DFT results

With HSE06 + Boltzmann transport with a constant mean free path, we obtain for BaPdSb₂ in Cmcm (r2SCAN structure, axes a < c < b) (remark: the same calculation in r2SCAN missed its lab check; without dispersion, so weakly bound layers or chains may lie too far apart; so anisotropic that a polycrystal's value can lie far from the mean) a nH(295 K) from the magnitude of the mean Hall coefficient of 0.784 ×10²² cm⁻³ and a μH(295 K) per nm of mean free path of 2.67 cm2/V·s.

With PBEsol + Boltzmann transport with a constant mean free path, we obtain for Y₂Ir₃Si₅ in Ibam (r2SCAN structure, axes c < a < b) (remark: the same calculation in r2SCAN missed its lab check) a nH(295 K) from the magnitude of the mean Hall coefficient of 3.39 ×10²² cm⁻³ and a μH(295 K) per nm of mean free path of 0.637 cm2/V·s.

With LAK + Boltzmann transport with a constant mean free path, we obtain for orthorhombic CuTe (r2SCAN structure, axes a < b < c) (remark: the same calculation in r2SCAN missed its lab check; without dispersion, so weakly bound layers or chains may lie too far apart; the lattice has imaginary phonons at 295 K in one or more functionals; so anisotropic that a polycrystal's value can lie far from the mean; numerically unsure, as it hardly conducts in one direction) a nH(295 K) from the magnitude of the mean Hall coefficient of 7.46 ×10²² cm⁻³.

With PBEsol + Boltzmann transport with a constant mean free path, we obtain for ScGe in Cmcm (r2SCAN structure, axes c < a < b) (remark: the same calculation in r2SCAN missed its lab check; so anisotropic that a polycrystal's value can lie far from the mean) a nH(295 K) from the magnitude of the mean Hall coefficient of 2.15 ×10²² cm⁻³ and a μH(295 K) per nm of mean free path of 1.84 cm2/V·s.

Calculations on Pt₂Ga₃ in P3̄m1 (r2SCAN structure) with LAK + Boltzmann transport with a constant mean free path (remark: the same calculation in r2SCAN missed its lab check) yield a nH(295 K) from the magnitude of the mean Hall coefficient of 1.49 ×10²² cm⁻³ and a μH(295 K) per nm of mean free path of 2.45 cm2/V·s.

Calculations on Lu2Ni2In in Cmmm (r2SCAN structure, axes c < a < b) with LAK + Boltzmann transport with a constant mean free path (remark: the same calculation in r2SCAN missed its lab check; so anisotropic that a polycrystal's value can lie far from the mean) yield a nH(295 K) from the magnitude of the mean Hall coefficient of 5.21 ×10²² cm⁻³ and a μH(295 K) per nm of mean free path of 0.912 cm2/V·s.

With r²SCAN + Boltzmann transport with a constant mean free path, we obtain for Nb3Te4 in P63/m (r2SCAN structure) (remark: this method missed its lab check; without dispersion, so weakly bound layers or chains may lie too far apart; so anisotropic that a polycrystal's value can lie far from the mean; numerically unsure, as it hardly conducts in one direction) a nH(295 K) from the magnitude of the mean Hall coefficient of 0.126 ×10²² cm⁻³.

Calculations on YIr₃ in R3̄m (r2SCAN structure) with PBEsol + Boltzmann transport with a constant mean free path (remark: the same calculation in r2SCAN missed its lab check) yield a nH(295 K) from the magnitude of the mean Hall coefficient of 7.38 ×10²² cm⁻³ and a μH(295 K) per nm of mean free path of 0.598 cm2/V·s.

With LAK + Boltzmann transport with a constant mean free path, we obtain for B2 TiRu in Pm-3m (r2SCAN structure) (remark: the same calculation in r2SCAN missed its lab check) a nH(295 K) from the magnitude of the mean Hall coefficient of 2.54 ×10²² cm⁻³ and a μH(295 K) per nm of mean free path of 1.38 cm2/V·s.

Calculations on Rh3Pb2Se2 in R-3m (r2SCAN structure) with LAK + Boltzmann transport with a constant mean free path (remark: the same calculation in r2SCAN missed its lab check; the mean Hall coefficient's sign depends on the scattering that is assumed) yield a nH(295 K) from the magnitude of the mean Hall coefficient of 2.20 ×10²² cm⁻³ and a μH(295 K) per nm of mean free path of 1.00 cm2/V·s.

With HSE06 + Boltzmann transport with a constant mean free path, we obtain for NaAlSi in P4/nmm (r2SCAN structure) (remark: the same calculation in r2SCAN missed its lab check; so anisotropic that a polycrystal's value can lie far from the mean) a nH(295 K) from the magnitude of the mean Hall coefficient of 0.0314 ×10²² cm⁻³ and a μH(295 K) per nm of mean free path of 19.5 cm2/V·s.

Calculations on Ca₂Cu₆P₅ in I4/mmm (r2SCAN structure) with PBEsol + Boltzmann transport with a constant mean free path (remark: the same calculation in r2SCAN missed its lab check) yield a nH(295 K) from the magnitude of the mean Hall coefficient of 1.14 ×10²² cm⁻³ and a μH(295 K) per nm of mean free path of 1.97 cm2/V·s.

Calculations on Zr₅ZnSb₃ in P6₃/mcm (r2SCAN structure) with PBEsol + Boltzmann transport with a constant mean free path (remark: the same calculation in r2SCAN missed its lab check) yield a nH(295 K) from the magnitude of the mean Hall coefficient of 2.62 ×10²² cm⁻³ and a μH(295 K) per nm of mean free path of 0.906 cm2/V·s.

With r²SCAN+SOC + Boltzmann transport with a constant mean free path, we obtain for Pd₅CdAs in P4/mmm (r2SCAN structure) (remark: the same calculation in r2SCAN missed its lab check) a nH(295 K) from the magnitude of the mean Hall coefficient of 2.45 ×10²² cm⁻³ and a μH(295 K) per nm of mean free path of 1.67 cm2/V·s.

Calculations on HfSn in P2₁3 (r2SCAN structure) with HSE06 + Boltzmann transport with a constant mean free path (remark: the same calculation in r2SCAN missed its lab check; the lattice has imaginary phonons at 295 K in one or more functionals) yield a nH(295 K) from the magnitude of the mean Hall coefficient of 3.02 ×10²² cm⁻³ and a μH(295 K) per nm of mean free path of 1.31 cm2/V·s.

Calculations on NbReSi in P6̄2m (r2SCAN structure) with r²SCAN+SOC + Boltzmann transport with a constant mean free path (remark: the same calculation in r2SCAN missed its lab check; so anisotropic that a polycrystal's value can lie far from the mean) yield a nH(295 K) from the magnitude of the mean Hall coefficient of 4.01 ×10²² cm⁻³ and a μH(295 K) per nm of mean free path of 0.828 cm2/V·s.

Calculations on W3CoB3 in Cmcm (r2SCAN structure, axes a < b < c) with r²SCAN+SOC + Boltzmann transport with a constant mean free path (remark: the same calculation in r2SCAN missed its lab check; the mean Hall coefficient's sign depends on the scattering that is assumed) yield a nH(295 K) from the magnitude of the mean Hall coefficient of 1.68 ×10²² cm⁻³ and a μH(295 K) per nm of mean free path of 1.62 cm2/V·s.

Calculations on Ag₃BO₃ in R32 (r2SCAN structure) with r²SCAN+SOC + Boltzmann transport with a constant mean free path (remark: the same calculation in r2SCAN missed its lab check; the lattice has imaginary phonons at 295 K in one or more functionals) yield a nH(295 K) from the magnitude of the mean Hall coefficient of 0.383 ×10²² cm⁻³ and a μH(295 K) per nm of mean free path of 1.31 cm2/V·s.

With PBEsol + Boltzmann transport with a constant mean free path, we obtain for TaMo₂B₂ in P4/mbm (r2SCAN structure) (remark: the same calculation in r2SCAN missed its lab check) a nH(295 K) from the magnitude of the mean Hall coefficient of 3.45 ×10²² cm⁻³ and a μH(295 K) per nm of mean free path of 1.80 cm2/V·s.

Calculations on Ca2SnGe2 in P4/mbm (r2SCAN structure) with r²SCAN+SOC + Boltzmann transport with a constant mean free path (remark: the same calculation in r2SCAN missed its lab check) yield a nH(295 K) from the magnitude of the mean Hall coefficient of 3.24 ×10²² cm⁻³ and a μH(295 K) per nm of mean free path of 0.963 cm2/V·s.

Calculations on ZrPtGa in P6̄2m (r2SCAN structure) with LAK + Boltzmann transport with a constant mean free path (remark: the same calculation in r2SCAN missed its lab check; so anisotropic that a polycrystal's value can lie far from the mean; numerically unsure, as it hardly conducts in one direction) yield a nH(295 K) from the magnitude of the mean Hall coefficient of 0.881 ×10²² cm⁻³.

With HSE06 + Boltzmann transport with a constant mean free path, we obtain for LaIrIn₅ in P4/mmm (r2SCAN structure) (remark: the same calculation in r2SCAN missed its lab check) a nH(295 K) from the magnitude of the mean Hall coefficient of 6.58 ×10²² cm⁻³ and a μH(295 K) per nm of mean free path of 0.494 cm2/V·s.

Calculations on MnP-type NiSi in Pnma (r2SCAN structure, axes b < a < c) with r²SCAN + Boltzmann transport with a constant mean free path (remark: this method missed its lab check) yield a nH(295 K) from the magnitude of the mean Hall coefficient of 7.14 ×10²² cm⁻³ and a μH(295 K) per nm of mean free path of 0.697 cm2/V·s.

Calculations on YRh₃Si₂ in P6/mmm (r2SCAN structure) with LAK + Boltzmann transport with a constant mean free path (remark: the same calculation in r2SCAN missed its lab check; so anisotropic that a polycrystal's value can lie far from the mean) yield a nH(295 K) from the magnitude of the mean Hall coefficient of 1.73 ×10²² cm⁻³ and a μH(295 K) per nm of mean free path of 2.15 cm2/V·s.

Calculations on SrGaSn in P6₃/mmc (r2SCAN structure) with HSE06 + Boltzmann transport with a constant mean free path (remark: the same calculation in r2SCAN missed its lab check; so anisotropic that a polycrystal's value can lie far from the mean) yield a nH(295 K) from the magnitude of the mean Hall coefficient of 0.288 ×10²² cm⁻³ and a μH(295 K) per nm of mean free path of 2.85 cm2/V·s.

With r²SCAN+SOC + Boltzmann transport with a constant mean free path, we obtain for SrAg₂Ge₂ in I4/mmm (r2SCAN structure) (remark: the same calculation in r2SCAN missed its lab check) a nH(295 K) from the magnitude of the mean Hall coefficient of 60.4 ×10²² cm⁻³ and a μH(295 K) per nm of mean free path of 0.0649 cm2/V·s.

With PBEsol + Boltzmann transport with a constant mean free path, we obtain for LiZnGe in P6̄m2 (r2SCAN structure) (remark: the same calculation in r2SCAN missed its lab check; so anisotropic that a polycrystal's value can lie far from the mean) a nH(295 K) from the magnitude of the mean Hall coefficient of 0.743 ×10²² cm⁻³ and a μH(295 K) per nm of mean free path of 3.37 cm2/V·s.

With PBEsol + Boltzmann transport with a constant mean free path, we obtain for TiPtSi in Pnma (r2SCAN structure, axes b < a < c) (remark: the same calculation in r2SCAN missed its lab check) a nH(295 K) from the magnitude of the mean Hall coefficient of 0.155 ×10²² cm⁻³ and a μH(295 K) per nm of mean free path of 4.89 cm2/V·s.

Calculations on Nb₅B₆ in Cmmm (r2SCAN structure, axes a < c < b) with PBEsol + Boltzmann transport with a constant mean free path (remark: the same calculation in r2SCAN missed its lab check) yield a nH(295 K) from the magnitude of the mean Hall coefficient of 2.22 ×10²² cm⁻³ and a μH(295 K) per nm of mean free path of 2.26 cm2/V·s.

With r²SCAN + Boltzmann transport with a constant mean free path, we obtain for ZrTiTe₄ in P2/m (r2SCAN structure, axes b < c < a) (remark: this method missed its lab check; without dispersion, so weakly bound layers or chains may lie too far apart; so anisotropic that a polycrystal's value can lie far from the mean) a nH(295 K) from the magnitude of the mean Hall coefficient of 0.174 ×10²² cm⁻³ and a μH(295 K) per nm of mean free path of 6.10 cm2/V·s.

With HSE06 + Boltzmann transport with a constant mean free path, we obtain for Sc₄NCl₆ in Pbam (r2SCAN structure, axes c < a < b) (remark: the same calculation in r2SCAN missed its lab check; so anisotropic that a polycrystal's value can lie far from the mean; numerically unsure, as it hardly conducts in one direction) a nH(295 K) from the magnitude of the mean Hall coefficient of 0.383 ×10²² cm⁻³.

Calculations on TaOsTe4 in Pmn21 (r2SCAN structure, axes a < b < c) with r²SCAN+SOC + Boltzmann transport with a constant mean free path (remark: the same calculation in r2SCAN missed its lab check; without dispersion, so weakly bound layers or chains may lie too far apart; so anisotropic that a polycrystal's value can lie far from the mean) yield a nH(295 K) from the magnitude of the mean Hall coefficient of 0.863 ×10²² cm⁻³ and a μH(295 K) per nm of mean free path of 1.17 cm2/V·s.